[ωB97X-D3(BJ)] gaseous WSF3⁻, singlet, anion of: trifluorosulfidotungsten: zero-point energy = 0.205 eV, lowest normal-mode frequency (harmonic) = 96 cm⁻¹, highest harmonic vibrational frequency = 644 cm⁻¹
[ωB97X-D3(BJ)] gaseous InF3(NHMe2), name: (dimethylamine)trifluoroindium: zero-point energy = 2.762 eV
[ωB97X-D3(BJ)] gaseous CrBr⁻, septet, anion of: chromium monobromide (remark: a ground state's spin is unsure): zero-point energy = 0.011 eV, harmonic vibrational wavenumber = 182 cm⁻¹
[ωB97X-D3(BJ)] gaseous GaCl2(OH2)⁺, singlet, cation of: aquadichlorogallium: zero-point energy = 0.762 eV, lowest normal-mode frequency (harmonic) = 122 cm⁻¹, highest harmonic vibrational frequency = 3838 cm⁻¹
[ωB97X-D3(BJ)] gaseous Ir(allyl)(CO)3, name: (allyl)tricarbonyliridium: zero-point energy = 2.637 eV
[ωB97X-D3(BJ)] gaseous SeCl(NHMe)⁻, doublet, in loosely held pieces, anion of: chloro(methylamido)selenium: zero-point energy = 1.482 eV, lowest normal-mode frequency (harmonic) = 65 cm⁻¹, highest harmonic vibrational frequency = 3177 cm⁻¹
[ωB97X-D3(BJ)] gaseous ZrCl3(acac), name: (acetylacetonato)trichlorozirconium: zero-point energy = 3.196 eV
[ωB97X-D3(BJ)] gaseous OAc⁻, singlet, anion of: the neutral radical of the acetato ligand: zero-point energy = 1.322 eV, lowest normal-mode frequency (harmonic) = 51 cm⁻¹, highest harmonic vibrational frequency = 3126 cm⁻¹
[ωB97X-D3(BJ)] gaseous Ge(NH2)3⁺, singlet, cation of: triamidogermanium: zero-point energy = 2.128 eV
[ωB97X-D3(BJ)] gaseous BH2I⁻, doublet, anion of: iodoborane: zero-point energy = 0.493 eV
[ωB97X-D3(BJ)] gaseous TiCpH3, name: (cyclopentadienyl)trihydridotitanium: zero-point energy = 2.821 eV
[ωB97X-D3(BJ)] gaseous SnMe2(OH)⁺, singlet, cation of: hydroxodimethyltin: zero-point energy = 2.354 eV
[ωB97X-D3(BJ)] gaseous AlCl(NiPr2)⁺, singlet, cation of: chloro(diisopropylamido)aluminium: zero-point energy = 5.375 eV
[ωB97X-D3(BJ)] gaseous Ti(NEt2)2⁻, doublet, anion of: bis(diethylamido)titanium: zero-point energy = 7.500 eV
[ωB97X-D3(BJ)] gaseous Hf(MeCp)2⁻, quartet, anion of: bis(methylcyclopentadienyl)hafnium (remark: more diffuse functions might bind the anion more): zero-point energy = 6.034 eV
[ωB97X-D3(BJ)] gaseous ZrEt4, name: tetraethylzirconium: zero-point energy = 6.903 eV